{"compound": "fluorinated monoclinic HfO2(001) surface with 7.6 bridging F atoms per nm²", "system": "F atom (bonded to Hf of the surface; F-surface Hf 1.90 Å) of reacted NF3 (split into NO (with O from the slab, with no bond to the surface) and 3 × F (on Hf)), surface concentration Γ = 0.95 nm⁻²", "method": "r2SCAN on r2SCAN+rVV10 geometries", "remark": "one of several forms of this termination; the surface is metastable, as it has a lower form; other products may be lower", "Q_Bader of F (ground state) [e]": -0.68, "QTAIM charge of F in the presence of the core hole, including the hole's charge [e]": 0.05, "number of electrons gained by the adsorbate on core-hole formation from Bader analysis, which overestimates the charge transfer": 0.29}